Ni4Bi2Sb2As3P (P1) | MS-PBEl (remark: doubtful: it includes the strain energy of another functional's geometry) | mixing enthalpy with respect to P21 Ni2BiSbAs2 and P21 Ni2BiSbP2 0.995 meV/atom